Compound; Space group; Case; Method; Result; measured
GaCsSBr2; P-1, no. 2; -; HSE06; heat of formation -1.33 eV atom⁻¹; -
Ti2NbHgB4; P-6m2; -; PBEsol; "modulus of rigidity (G) 122 GPa; E-modulus 304 GPa"; -
InAgTi; F-43m, no. 216; (210) face; r2SCAN; surface formation energy 1.01 J/m²; -
CuIrHf2Ge2; I-42d, no. 122; -; HSE06; volume per atom 18.2 Å^3/atom; -
InTeI; Pmmn, no. 59; -; optB86b-vdW; magnetization M 0.00 μB/atom; -
BiCl3; C2/m, no. 12; -; r2SCAN; heat of formation -1.15 eV atom⁻¹; BiCl3 (phase not stated): formation enthalpy -90.5 kcal/mol, or -0.981 eV/atom (298 K)
NaCa2SbO; P4/mmm; -; HSE06; calculated direct band gap 1.32 eV; -
Zr2N2S; P-3m1, no. 164; (01-11) face; r2SCAN; IP 5.32 eV; -
Re3BaN6; P-62m, no. 189; spin-orbit: if heavy; Eliashberg theory (on r2SCAN's linear response, with PBEsol's spin-orbit correction); "superconducting transition temperature from isotropic Eliashberg theory 0.0 K; superconducting transition temperature from anisotropic Eliashberg theory in r2SCAN, including any correction for spin-orbit coupling 0.0 K; electron-phonon mass enhancement parameter λ 0.06; ω_log (r2SCAN, with any SOC correction) 48.8 meV; linear specific heat coefficient γel (r2SCAN, incl. any SOC correction) 1.75 mJ/(mol K²); r2SCAN λ⟨ω²⟩ with spin-orbit correction where applied 271 meV²"; -
BaNa2O; P4/nmm, no. 129; -; r2SCAN; "mass per unit volume 2.84 g/cc; formation energy with respect to competing phases 60 meV/atom; cohesive energy of the solid 3.07 eV atom⁻¹; Fermi-level density of states 0.26 per eV per atom"; -
NbMg2LaN4; P3_121, no. 152; -; r2SCAN; magnetization M 0.00 μB/atom; -
CdAs2; Pna2_1, no. 33; temperature: 900, bands: hse06, carriers: electrons, doping: 19; r2SCAN's bands fitted to HSE06's (with spin-orbit coupling); input bandgap (HSE06+SOC) 1.60 eV; -
Au5Cu9; R-3m, no. 166; -; r2SCAN; magnetization M 0.00 μB/atom; -
SnNb2Ta; P4/mmm, no. 123; -; r2SCAN; "modulus of rigidity (G) 76 GPa; E-modulus 200 GPa"; -
Ba2CdNbO6; I4/m; -; r2SCAN; "mass per unit volume 6.49 g/cc; cohesive energy of the solid 5.45 eV atom⁻¹; Fermi-level density of states 0.354 per eV per atom"; -
CdMnO3; Pnma; -; r2SCAN+U with independent particles and r2SCAN+U's gap, at long wavelengths; "static birefringence Δn (IPA) 0.074; n(0) (IPA) 3.30"; -
CuHfSc; I4mm, no. 107; -; r2SCAN; heat of formation -0.08 eV atom⁻¹; -
InNaO2; R-3m, no. 166; carriers: electrons; full matrix elements in PBEsol, on HSE06's bands; mobility of electrons from a full-matrix-element calculation 230 cm²/Vs; -
BeLi2Se2; Ibam, no. 72; -; r2SCAN; electronic dielectric permittivity εel (r2SCAN meta-GGA) 4.99; -
CuRe8Si5; P4/mmm, no. 123; -; r2SCAN; bulk modulus B 304 GPa; -
Sn2AsTe; R-3m; -; r2SCAN+rVV10; "unscreened plasma frequency along a 6.67 eV; plasma energy along the b direction 6.67 eV; intraband plasma frequency for c-axis polarisation 5.87 eV; intraband plasma frequency maximised over crystal directions 6.67 eV"; -
Pd3SrO4; Pm-3n, no. 223; -; r2SCAN; heat of formation -1.31 eV atom⁻¹; -
ordered Ge0.5Si0.5F3; C2/c, no. 15; -; r2SCAN+rVV10; volume per atom 11.6 Å^3/atom; -
Sc3CaGe4Te4; P4mm, no. 99; -; HSE06, intrinsic part, bands filled at 300 K; "σSH (HSE06) -103 ħ/e S/cm; HSE06 spin Hall conductivity with spin polarization parallel to the spin current 468 ħ/e S/cm"; -
Zr4Hf8MgLi3N16; C2/m, no. 12; -; r2SCAN; volume per atom 11.2 Å^3/atom; -
Be3P2; I-42d, no. 122; -; r2SCAN+rVV10; "mass per unit volume 2.26 g/cc; formation energy with respect to competing phases -92 meV/atom; cohesive energy of the solid 4.08 eV atom⁻¹"; Be3P2 (cubic, anti-Mn2O3 type, Ia-3): density 2.25 g/cm³ (298 K)
NiCoNb4; P4/mcc, no. 124; -; r2SCAN; bulk modulus B 205 GPa; -
Ba7HfTi6O21; R3; -; r2SCAN; magnetization M 0.00 μB/atom; -
Mo3C2H; Immm, no. 71; -; r2SCAN; "modulus of rigidity (G) 176 GPa; E-modulus 440 GPa"; -
SnBiAgSe3; P3m1, no. 156; -; r2SCAN+rVV10; heat of formation -0.36 eV atom⁻¹; -
Cu2SiTe2Se; Cmc2_1, no. 36; -; r2SCAN; "EPC constant λ at a p-type doping level of 0.1 holes/atom (r2SCAN) 0.27; logarithmic average phonon frequency ω_log at 0.1 holes per atom in r2SCAN 10.5 meV; anisotropic Tc at a doping of 0.1 holes per atom (r2SCAN) 0.0 K; superconducting Tc at 0.1 holes/atom (r2SCAN) 0.0 K"; -
Mn2BaOTe2; Imm2, no. 44; -; r2SCAN; heat of formation -1.55 eV atom⁻¹; -